At the transition-state theory on rev-vdW-DF2//r2SCAN+rVV10 level, the reaction CH3* + H* → CH4(g) (recombinative desorption) at a threefold atom at the trench's edge and the dimer atom that it bears (In-CH3 and As-H) on otherwise pristine InAs(001)-(2×4)β2 (cell cross-section 2.96 nm² parallel to the surface) (remark: r2SCAN+rVV10 missed its lab check on barriers; a higher saddle may lie on the way) shows a log10 of the rate constant of crossing the barrier in s⁻¹ (400 °C) of 2.1, a log10 of the rate constant of crossing the barrier in s⁻¹ (550 °C) of 4.2 and a log10 of the rate constant of crossing the barrier in s⁻¹ (700 °C) of 5.5.
At the DFT-PBEsol level, B1-phase ZnO with Li occupying 4.17% and Y occupying 4.17% of cation sites (fully relaxed, single Zn₄₄Li₂Y₂O₄₈ SQS) (remark: the same calculation in r2SCAN+rVV10 missed its lab check) shows an energy relative to the wurtzite phase of 176.7 meV per formula unit.
According to PBE0-D3(BJ) on r2SCAN+rVV10 geometries, the reaction La-O + HBr → La-Br + H-O of one molecule with one La-O bond in LaAlO₃ with an amorphous structure (one representative bond of length 2.43 Å between the attacked La (bound to 8 O) and the departing O (bound to 4 La, at 103°, 105° and 110° to the bond)) (remark: a learned potential made the glass; the molecule falls apart with no barrier; the attacked bond doesn't fully break) has a calculated gap of the cell at Γ (in the product) of 5.97 eV.
According to DFT (r2SCAN), TiO2 (space group I41/amd) (anatase structure, in tension along [110], other stresses relaxed) (remark: past the first instability in r2SCAN) has a transverse strain (along [001], at 7.5% tensile strain) of -2.8 %, a transverse strain (along [001], at 10% tensile strain) of -3.6 %, a transverse strain (along [001], at 12.5% tensile strain) of -4.3 %, a transverse strain (along [001], at 15% tensile strain) of -4.9 %, a transverse strain (along [001], at 17.5% tensile strain) of -5.5 % and a transverse strain (along [001], at 20% tensile strain) of -6.0 %.
According to PBE0-D3(BJ)//ωB97X-D3(BJ), the reactant adduct in the vapor-phase ligand-exchange step AlH(C₂H₅)(CH₃) + Zn(C₂H₅)₂ → AlH(C₂H₅)₂ + Zn(C₂H₅)(CH₃) (calculated as a singlet) (remark: not checked against measurements) has an enthalpy at 298 K relative to the separated reactants of -96.7 kJ/mol.
According to DFT (r2SCAN), the O-site F dopant in low-density a-InGaZnO₄ (5.24 g/cc) (charge +1, as a fluoride ion, with F bonded to Zn at 2.03 Å, In at 2.17 Å, Zn at 2.20 Å) (remark: a learned potential made the glass) has a highest harmonic wavenumber of the defect's atoms, with the host held of 339 cm-1 and a Bader charge of that F of -0.78 e.
According to r2SCAN+rVV10, the etch step (*O)2SiF2 + HF(g) + NH3(g) → (*O)SiF3 + *OH + NH3(g) (HF breaking the Si-O back bond, with NH3 as the proton's relay) on a-SiO₂, surface OH number density = 4.1 per nm² (initial first coordination shell of one Si: F at 1.58, 1.58 Å and O at 1.59, 1.61 Å, in-plane cell area 1.45 nm²) (remark: not checked against measurements; a proton is already shared or passed in the adsorbed state; one patch of a glass that a learned potential made; one site of one small amorphous model; the reference surface relaxed to a lower form; the surface is metastable, as it has a lower form) has a co-adsorption energy of both molecules before reaction (negative if bound) of -1.66 eV.
According to hybrid DFT (HSE06), a Cd-on-Al substitution (CdAl) in α-Al₂O₃ (charge +1, spin 1, about C3 symmetry, nucleus: O with 4 Al at 1.85 to 2.00 Å, 3.81 Å from the atom with the most spin, mean of 3 alike) has an isotropic ¹⁷O hyperfine coupling a of -3.14 MHz, an axial ¹⁷O hyperfine coupling b (A∥ = a + 2b) of -2.80 MHz, a quadrupole coupling eQVzz/h of ¹⁷O of 2.19 MHz, a field-gradient asymmetry η of 0.62, a net spin on the atom (in its Voronoi cell) of 0.031 electrons and a net s spin on the atom (in its PAW sphere) of 0.001 electrons.
According to HSE06 on r2SCAN geometries, an O atom (bonded to 2 In and 2 Zn; 3.63 Å from the defect) at an O vacancy holding one H (charge +1; as H on metal; the missing O was bonded to 3 In and 1 Zn; nearest metals Zn at 2.0 Å, In at 2.3 Å, In at 2.4 Å, In at 2.8 Å and In at 2.8 Å) in amorphous indium gallium zinc oxide with an atomic ratio of In:Ga:Zn = 5:1:6 (remark: such values missed their lab check; a learned potential made the glass) has a quadrupole coupling C_Q of ¹⁷O of 2.74 MHz.
At the DFT (r2SCAN) level, Si₂N₂O (space group Cmc2₁, orthorhombic) (sinoite structure (c < b < a), shear system (100)[001], all other stresses zero) (remark: this method missed its lab check) shows an ideal shear strength (first peak of the true stress) of 19.2 GPa and a ratio of the ideal strength to the shear modulus of 0.298.
At the DFT-PBEsol level, a rutile TiO₂ supercell (16 formula units) with 1 La substituting for Ti and 1 Cl for O (space group Cm, lowest-energy configuration sampled, fully relaxed at zero pressure, a ≤ b in the parent rutile frame) (remark: not checked against measurements; the rutile cell can't hold a distortion that may lower it; its symmetry isn't settled) shows a lattice constant a of 4.740 Å, a lattice constant b of 4.740 Å, a lattice constant c of 3.004 Å, a volume per formula unit of 33.64 Å³ and a largest deviation of a cell angle from 90° of 4.5 degrees.
At the rev-vdW-DF2 level, the reaction Si3H8* → SiH3SiH2* + SiH3* on Si-terminated TaSi2(10-12) precovered with 11.8 Si per nm² (1.53 nm² cell) (remark: not checked against measurements) shows a reaction energy (each species adsorbed separately) of -1.29 eV.
According to rev-vdW-DF2, adsorbed CH₂CHCH₂ on the Ni-terminated δ-phase Ni₂Si(100) slab (lattice parameters b < a < c) with a preadsorbed Cl coverage of 1.9 nm⁻² (1.05 nm² of surface per periodic cell) has a shortest bond from adsorbate C to surface Ni of 2.05 Å, a longest C-H bond length within the adsorbate of 1.10 Å and a longest C-C bond length within the adsorbate of 1.45 Å.
According to HSE06 on r2SCAN geometries, MgZnO2 (Pmc21) with Mo on 6.25% of the Zn sites (1.3×10²¹ cm⁻³) (ordered alloy, periodic array of neutral dopants, at the undoped r2SCAN lattice, site symmetry 1, no spin-orbit coupling) (remark: not checked against measurements; another form is close in energy, and other methods may prefer it) has a band velocity relative to the undoped band's (corrected for the array's band folding, conduction band, at the level that one electron per dopant would reach) of 0.93, a spectral weight kept by the unfolded band (conduction band, at the level that one electron per dopant would reach) of 90 %, a share of the band on Mo (conduction band, at the level that one electron per dopant would reach) of 8.2 % and a share of the band on the replaced atom before doping (conduction band, at the level that one electron per dopant would reach) of 1.9 %.
At the DFT (r2SCAN) level, a defect pair of a Zr-on-Hf substitution and a N interstitial defect (Zr_Hf–Nᵢ) in monoclinic HfO₂ (space group P2₁/c, monoclinic) (-1 charge state, on the oxygen site with 3 hafnium neighbors between 2.04 and 2.14 Å) (remark: such values missed their lab check, which had only other elements) shows an initial-state Hf 4f binding-energy shift from the perfect crystal (one atom 2.5 Å from the defect's centre) of -0.22 eV, an initial-state Hf 4f binding-energy shift from the perfect crystal (one atom 2.6 Å from the defect's centre) of -0.30 eV, an initial-state Hf 4f binding-energy shift from the perfect crystal (one atom 3.0 Å from the defect's centre) of -0.14 eV and an initial-state Hf 4f binding-energy shift from the perfect crystal (one atom 4.3 Å from the defect's centre) of -0.30 eV.
According to HISS + one-dimensional multiphonon theory with HSE06 coupling, Au on Si's site next to N on Si's site in diamond cubic Si (space group Fd-3m) (net spin 2 μB at charge 0 and 1 μB at charge -1) (remark: the spin is unsure; from an extrapolated curve; such values missed their lab check badly, and real capture can be far faster) has a direct multiphonon capture cross-section at 300 K (electron capture at charge 0) of 1.8e-19 cm².
At the binary-encounter-Bethe (BEB) theory on G0W0 levels//ωB97X-D3(BJ) level, gaseous Ir(Me-amd)(C2H4) (name: (N,N'-dimethylacetamidinato)(ethylene)iridium) (remark: not checked against measurements) shows a peak total electron-impact ionization cross section of 31.9 Å² and an electron energy at the peak of the ionization cross section of 69 eV.
According to binary-encounter-Bethe (BEB) theory on G0W0 levels//ωB97X-D3(BJ), gaseous MoF4Cl (name: chlorotetrafluoromolybdenum) (remark: not checked against measurements) has a peak total electron-impact ionization cross section of 11.8 Å² and an electron energy at the peak of the ionization cross section of 102 eV.
According to DFT (r2SCAN), an O atom (bonded to 3 In and 1 Zn; 3.76 Å from the defect) at an O vacancy (charge 0; the missing O was bonded to 2 In and 2 Zn; nearest metals In at 1.7 Å, In at 2.0 Å, Zn at 2.1 Å, Zn at 2.5 Å and In at 3.6 Å) in amorphous oxide of In and Zn in the atomic ratio 1:1 (remark: such values missed their lab check; a learned potential made the glass) has a quadrupole coupling C_Q of ¹⁷O of -1.84 MHz and a field-gradient asymmetry η of 0.73.
According to HSE06 ΔSCF on r2SCAN geometries, the O atom (of those within 4 Å) whose 1s level changes most at interstitial H (charge -1) in amorphous oxide of In and Ga in the atomic ratio 1:5 (remark: not checked against measurements; a learned potential made the glass; without the cell's charged background, about 0.2 eV higher per unit of positive charge; some sites include a lasting rearrangement of the glass; most sites probably have a lower form) has a core-level O 1s binding-energy shift (relative to its element's mean in the defect-free film, mean over the 5 sites where it's bonded to 1 In and 3 Ga) of -0.22 eV.
At the PBEsol on r2SCAN+rVV10 geometries level, a free-standing ZrO₂ slab (parent phase: polar orthorhombic Pca21, orientation: (100), cation layers: 6) (P ∥ c, bare 1×2 slab cell, 1 Al-for-Zr and 1 F-for-O substitutions per 51 Å², dopants in the top cation layer) (remark: not checked against measurements; the doped film is only metastable) shows a solution energy (taking up corundum and HF and giving off monoclinic ZrO2 and H2O) of -1.420 eV per Al and a change on doping in the vacuum-level step (face near the dopants minus far face) of 0.72 eV.
According to DFT (LDA), Zn and Hf co-doped wurtzite Al₀.₆₇Sc₀.₃₃N (2.08% and 2.08% of cation sites, respectively) (unstressed, one Al₃₀Sc₁₆HfZnN₄₈ SQS, uniform polarity inversion across the flat-layer hexagonal state) (remark: the same calculation in r2SCAN+rVV10 missed its lab check; real films switch at far lower fields) has an intrinsic coercive field from the path's steepest slope (forward) of 7.1 MV/cm and an intrinsic coercive field from the path's steepest slope (backward) of 6.1 MV/cm.
According to rev-vdW-DF2//r2SCAN+rVV10, the reaction HF(g) → F(surface) + 1/2 H2(g) on Au(100) slab, initially bare, with F surface coverage of 23.8 atoms per square nanometre (simulation cell with a 1.34 nm² cross-section parallel to the surface) (remark: r2SCAN+rVV10 missed its lab check; a rebuilt layer, which a real surface needn't reach) has a mean reaction energy (from zero up to this coverage) of 1.14 eV.
According to DFT (r2SCAN), Ir at the Cu(111)/TiN(111) coincidence interface with N-terminated TiN (0.66 nm² of interface per solute atom, surface cell ratio 4:3, relative rotation 30°, residual TiN strain -2.4% / -2.4%) (remark: this method missed its lab check; an idealized interface, with no sites tried inside the TiN) has a Rice-Wang change in the work of separation per solute atom (negative if embrittling) (solute on the TiN fracture surface) of 1.77 eV and a change in the work of separation per area (solute on the TiN fracture surface) of 0.43 J/m².
At the hybrid DFT (HSE06) level, the oxygen vacancy with an added fluorine atom near the interface of SiO₂ deposited on the polar faces of Al₀.₂₅Ga₀.₇₅N (interface 1, a-SiO₂ on the metal face of Al₀.₂₅Ga₀.₇₅N(0001), 1.0 Å into the SiO₂) (remark: one site in one model) shows a net spin moment (charge state +1) of 0.00 μB, a length of the F atom's shortest bond, to Si (charge state +1) of 1.726 Å and an intrinsic atomic orbital (IAO) charge of the F atom (charge state +1) of -0.46 e.
According to PW6B95-D3(BJ)//ωB97X-D3(BJ), the gas-phase protolysis MoHCp(CO)3 + N2H4 → Mo(NH2NH)Cp(CO)3 + H2 (remark: the same calculation in ωB97M-V missed its lab check on transition metals' reaction enthalpies) has a reaction enthalpy at 298 K of 73.9 kJ/mol.
At the LAK on r2SCAN geometries level, an In atom (bonded to 5 O; 3.57 Å from the defect) at interstitial H (charge -1; as H on metal; nearest metals Ga at 1.8 Å, In at 1.9 Å, Zn at 3.0 Å, In at 3.4 Å and In at 3.4 Å) in amorphous In-Ga-Zn oxide (In:Ga:Zn = 3:1:1) (remark: such values missed their lab check, which had only other elements; a learned potential made the glass; usually not the lowest form at this charge) shows a quadrupole coupling C_Q of ¹¹⁵In of -214 MHz.
According to r2SCAN+rVV10//rev-vdW-DF2, the elementary step CH₃NC(CH₃)NCH₂* → CH₃NC(CH₃)NCH* + H* at the Al/Ru-terminated (110) surface of RuAl (remark: not checked against measurements; the slab's lower magnetic state isn't used) has a reaction energy (each species adsorbed separately) of -0.64 eV.
According to hybrid DFT (HSE06), a Si dangling bond (backed by three Si) near the interface of SiO2 on Si(001) (model 3) (0.8 Å into the Si from interface 2, total charge 0, reaction: Si• + HF → Si-F + H) (remark: one path at one site in one model; the released atom ends up bonded, not free; not checked against measurements) has a forward barrier of 1.10 eV.
At the B3LYP-D4/C-PCM level, the first intermediate in the aqueous cleavage of the Si-N bond of SiF3-NHSiF3 (a cluster model of silicon nitride) by water (helped by H3PO4) (3 further explicit waters, etchant at 1 mol/L, associative path; at this point: adduct) shows a Si-N distance (bond to the leaving group) of 1.730 Å, a Si-O distance (new bond) of 1.710 Å and an angle between the new bond and the bond to the leaving group of 124 degrees.
At the r2SCAN ΔSCF on r2SCAN+rVV10 geometries level, a C atom (bonded to 2 H and 2 C) of intact adsorbed EtCOOH on bare monoclinic ZrO2(-111) (coverage 0.75 per nm²) (remark: its lab check passed, but had no case like this; at best metastable, as a reacted form is lower; a bond of the surface opens) shows a core-level C 1s binding energy (from the vacuum level of the adsorbate-free surface, calibrated to one measured line) of 289.92 eV.
According to r2SCAN+rVV10, the reaction Si-Si + HBr → Si-Br + H-Si of one molecule with one Si-Si bond in amorphous SiO_x (x = 1.75) in a supercell of composition Si₄₀O₇₀ (at one 2.3 Å bond picked for a low product, with the attacked Si bonded to 3 O and 1 Si, and the leaving Si to 3 O and 1 Si at angles of 110°, 110° and 111° to the bond, before the molecule comes) (remark: the glass is a bond-switching model) has a Bader charge of the attacked Si of 2.63 e and a Bader charge of the leaving Si of 2.29 e.